Simulation summary

With DFT-HSE06, we obtain for monoclinic B₄P₂AsSb in Cm, no. 8 an atomic volume of 13.5 Å³ per atom.

With r²SCAN+D3(BJ), we obtain for trigonal Ga₅In₃TeSe₇ in P3m1, no. 156 a lattice parameter a of 3.885 Å and a lattice constant c of 33.16 Å.

Calculations on the (110) surface of tetragonal Hf-Ta-Ru compound Hf₂TaRu in P4/mmm, no. 123 (film thickness 11.3 Å) with r²SCAN+SOC yield a surface energy per unit area of 2.19 J/m^2.

With DFT-PBEsol, we obtain for the (11-20) surface of trigonal ScY₃C₂Se₂ in P3m1, no. 156 (film thickness 7.3 Å) a surface energy per unit area of 1.34 J/m^2.

Calculations on the (010) surface of orthorhombic mercury zinc sulfide Hg₂Zn₃S₅ in Imm2, no. 44 (film thickness 9.9 Å) with DFT-r2SCAN yield an EA of 4.17 eV.

Calculations on the (110) surface of Ag2PdCoF6 in P-1 (12.8 Å film) with DFT-PBEsol yield a total magnetic moment per atom of 0.30 μB/atom.

Calculations on Sr3Ni3Ga4 in R3m with optB88-vdW (remark: doubtful: the average over energy may be far from the value at the Fermi level itself, and can even change the other way) yield a mean density of states in a window of roughly ±0.4 eV centred on EF of 0.515 states/eV per atom.

With PET-OMat-S (machine-learned potential), we obtain for Y2ScAlN4 in I-4 an elastic constant C44 of 62.62 GPa and a νH of 0.353.

Calculations on the (110) surface of tetragonal Fe-Co-Pt-Ni compound FeCoPt₄Ni₄ in P4mm, no. 99 (film thickness 7.5 Å) with HISS (remark: doubtful: the cells may be in different spin or electronic states, so their differences needn't come from the stated change) yield a mean density of states in a window of roughly ±0.2 eV centred on EF of 0.271 states/eV per atom, a near-EF spin polarization of -13.95 % and a largest atomic spin magnetic moment of 3.459 μB.

With vdW-DF3-opt1, we obtain for cubic antiperovskite copper palladium nitride a mean density of states in a window of roughly ±0.4 eV centred on EF of 0.126 states/eV per atom.

Calculations on the (010) surface of monoclinic In-Sn-Bi compound InSn₃Bi in P2₁/m, no. 11 (film thickness 8.0 Å) with DFT (LDA) (remark: doubtful: the cells may differ in a second way, such as a distortion that only some of them made, so their differences needn't come from the stated change) yield a mean density of states in a window of roughly ±0.2 eV centred on EF of 0.383 states/eV per atom.

Calculations on N substituting for O (next to 1 As and 3 H) in NaH4AsO5 in P21/m (10% N) with r²SCAN+SOC yield a calculated width of the largest electronic gap close to EF of 2.462 eV and a calculated ε(lowest unoccupied) − ε(highest occupied) of 1.055 eV.